With r2SCAN, we obtain for NbCrPd$_{14}$ (space group P4/mmm) a ⟨V$_{Bader}$⟩(Nb) of 12.3 Å^3, a ⟨V$_{Bader}$⟩(Cr) of 10.5 Å^3 and a ⟨V$_{Bader}$⟩(Pd) of 15.5 Å^3.
Calculations on NiPtSnO6 (space group P42nm) with r2SCAN+U yield an average Ni Bader charge of 1.46 e, an average Pt Bader charge of 2.00 e, an average Sn Bader charge of 2.59 e and an average O Bader charge of -1.01 e.
With r2SCAN, we obtain for Mg6AgGa3 (space group P21/m) a ρλ figure of merit along the worst transport axis of 21.3 ×10⁻¹⁶ Ω m².
With r2SCAN, we obtain for NbFeRuAl (space group F-43m) a number of 3p electrons per aluminum atom in filled states of 2.3 and an occupied Al 3p band centre relative to the VBM of -3.46 eV.